Computed values

crystal	space group	system	functional	remark	result	measured
ordered Cs$_{0.5}$Rb$_{0.5}$CaP	P4mm	-	GGA-PBEsol	-	directionally averaged hole effective mass (harmonic mean) 0.785 m_e; VRH shear modulus G 11.94 GPa; Hill-averaged Young's modulus 30.83 GPa; elastic modulus C$_{11}$ 50.99 GPa; elastic modulus C$_{12}$ 7.15 GPa	-
cubic V$_{2}$Hf	Fd$\bar{3}$m	in the TaV$_{2}$ lattice	r²SCAN	doubtful	lowest zone-center optical phonon frequency (negative if imaginary) -43.27 cm-1	-
RbNbSe3	Cmc21	+2% biaxial strain in the (001) plane, other dimensions held	SevenNet-l3i5 (machine-learned potential)	-	strain energy E$_{s}$ 1.817 meV/atom; half-trace of the in-plane stress tensor (compression negative) 0.466 GPa	-
intermetallic NiRh$_{2}$	I4/mmm	-	PET-OMat-S (machine-learned potential)	without LO-TO splitting	highest phonon wavenumber at q = 0 (without LO–TO splitting) 247 cm-1	-
vanadium lead oxide VPbO$_{2}$	R$\bar{3}$m	-	SevenNet-l3i5 (machine-learned potential)	-	compression modulus 111 GPa	-
Si3C	P31m	-	PET-OMAD-S (machine-learned potential)	-	VRH shear modulus G 82.68 GPa; Hill-averaged Young's modulus 205.5 GPa; ω$_{max}$(Γ) of the simulation cell 796.9 cm-1; ΔE$_{mix}$ vs. P63/mmc Si and P63/mmc C 54.44 meV/atom; ν$_{VRH}$ 0.243; Vickers hardness (empirical model) 12.48 GPa	-
intermetallic NbCoMo$_{4}$	Cmm2	+0.8% equibiaxial strain in (001)	r²SCAN	without LO-TO splitting	highest phonon wavenumber at q = 0 (without LO–TO splitting) 270 cm-1	-
intermetallic VTa$_{2}$	P$\bar{3}$m1	-	GGA-PBEsol	-	basal-plane ρλ 5.535 10⁻¹⁶ Ω m²; c-axis resistivity–mean free path product 4.745 10⁻¹⁶ Ω m²	-
lanthanum gold zinc antimonide LaAuZnSb$_{2}$	P3m1	-	r²SCAN	-	lowest zone-center optical phonon frequency (negative if imaginary) 54.56 cm-1	-
zinc blende magnesium sulfide	-	-	r²SCAN	-	a-axis length 5.653 Å; volumetric mass density 2.072 g cm⁻³; average nearest-neighbor distance 2.448 Å; average distance from S to its 4 nearest neighbors 2.448 Å	a = 5.62 Å (zincblende); MgS (Fm-3m): density = 2.68 g/cm³ (pycnometry)
white tin (tin)	-	+1% axial strain along [001] at fixed cross-section	GGA-PBEsol	-	calculated E$_{gap}$ 0.00 eV	unstrained Sn (I41/amd): band gap = 0 eV (a metal, no gap)
V$_{3}$Ta$_{2}$C$_{2}$N$_{3}$	P3m1	-	PBEsol+DMFT	-	maximum long-time d-shell magnetic moment in the paramagnetic phase 0.224 Bohr magnetons; maximum short-time (τ = 0) d-shell moment 1.721 Bohr magnetons; QP mass enhancement 1.204	-
nickel tungsten boride NiW$_{3}$B$_{4}$	Cm	-	MACE-MPA-0 (machine-learned potential)	without LO-TO splitting	highest phonon wavenumber at q = 0 (without LO–TO splitting) 569 cm-1	-
intermetallic ZnZr$_{3}$	Cmcm	-	GGA-PBEsol	-	lowest zone-center optical phonon frequency (negative if imaginary) -64.87 cm-1	-
intermetallic Zr$_{3}$ScAu$_{4}$	I4mm	-	r²SCAN	-	a-axis length 5.017 Å; cell parameter along the c axis 12.64 Å; volumetric mass density 11.55 g cm⁻³; average nearest-neighbor distance 2.857 Å	-
silver tin gallium fluoride AgSnGaF$_{6}$	P3	-	SevenNet-l3i5 (machine-learned potential)	-	mean atomic volume 15.3 Å³ per atom	-